Calculated properties

NdZnAl (P-62m) by DFT (r2SCAN) => spin polarization ratio near the Fermi energy 54.45 %, maximum site-projected spin moment 3.042 Bohr magnetons
Ta2WVTe8 (P3m1) by rev-vdW-DF2 => spin polarization ratio near the Fermi energy -5.54 %, maximum site-projected spin moment 0.892 Bohr magnetons